Simulation summary

| Compound | Space group | System | Functional | Result |
|---|---|---|---|---|
| Ge2Hf3 | P4/mbm | (211) slab | DFT (r2SCAN) | r2SCAN-calculated hydrogen adsorption energy ΔE_H -1.33 eV |
| Mo20B11P | P422 | no spin | DFT (r2SCAN) | calculated energy gap 0.0 eV |
| B4Nb2Ta | Immm | (015) slab | DFT-PBEsol | E_vac − E_F 4.5 eV |
| Ni2PtSi | I4/mcm | - | DFT (r2SCAN) | cell volume per atom 12 Å³ per atom |
| CaNd3Pt8 | R3m | - | DFT (r2SCAN) | density ρ 14.64 g/cm^3; decomposition energy (negative if stable) -1 meV/atom; DOS at the Fermi level 0.46 per eV per atom |
| AsBiTe3 | R3m | neutral Vac_Te center, μ_Te at the Te-rich limit | r2SCAN+rVV10 | formation energy E_f 1.3 eV |
| ternary skutterudite Co2Ge3Se3 | - | - | DFT (r2SCAN) | E_form -0.3 eV per atom |
| K2MgO4Sn | I-4 | - | hybrid DFT (HSE06) | calculated energy gap 4.4 eV |
| Fe4Ni15Sn | P4/mmm | - | DFT (r2SCAN) | E_form -0.1 eV per atom |
| AsIn2Pd3 | Cmcm | - | DFT (r2SCAN) | rigidity modulus 28 GPa; Young's modulus E 77 GPa |
| Fe13Ge2 | C2/m | (010) surface | DFT (r2SCAN) | E_vac − E_F 4.7 eV |
| Co4FeGa | P3m1 | - | DFT (r2SCAN) | density ρ 8.76 g/cm^3; decomposition energy (negative if stable) 32 meV/atom; cohesive energy (E_coh) 4.52 eV per atom; DOS at the Fermi level 0.68 per eV per atom |